{"compound": "InHfZn", "space_group": "I4mm", "method": "r2SCAN+rVV10", "near-Fermi-level density of states (DOS, window half-width ≈ 0.2 eV) [states/eV per atom]": 0.463, "average band velocity magnitude at E_F [10⁵ m/s]": 5.786, "direction-averaged Drude plasma frequency [eV]": 5.110, "intraband plasma energy for polarisation parallel to the basal plane [eV]": 5.802, "ħω_p,c [eV]": 3.319, "direction-averaged ρλ [10⁻¹⁶ Ω m²]": 12.94}